* GaAlIn8P6As4 (space group P1, no. 1): AM05 (remark: doubtful: it includes the strain energy of another functional's geometry) energy relative to the composition-weighted average of In4GaP3As2 and In4AlP3As2 in their Cm forms 0.192 meV/atom